Computed values

anatase TiO2 (I41/amd) by r2SCAN → average energy of the polar LO modes 97 meV
BaIn₂Te₄ (I422), element: Ba by harmonic phonons (PBEsol, with r²SCAN's Born charges) → lowest zone-centre optic phonon frequency in PBEsol (negative values denote imaginary modes) 29 cm^-1, GGA-PBEsol frequency of the top Gamma-point phonon excluding the LO shift 188 cm^-1, min ω_ph(q) over cell-doubling q (PBEsol, < 0 if imaginary) 26 cm^-1, largest imaginary phonon frequency from PBEsol (shown as negative, 0 if none) 0 cm^-1, PBEsol highest phonon frequency ω_max 189 cm^-1, average phonon frequency (PBEsol) 93 cm^-1
LiMoF₄ (Cmmm) by r²SCAN+U (remark: the magnetic order is undecided) → net magnetic moment μ 0.50 μB per atom
LaNbN₂S (P4mm), gap: HSE06, wavelength: 589, thickness: 500 by PBE with independent particles and HSE06's gap → ε_∞ (IPA) 9.66